Al3PAsSb (#8) / r²SCAN (remark: without LO-TO splitting) / highest zone-center phonon frequency 417 cm⁻¹
YLu3Zr2P6 (#38), (010) plane strained biaxially by -0.75% / r²SCAN / volume 20.0 Å³ per atom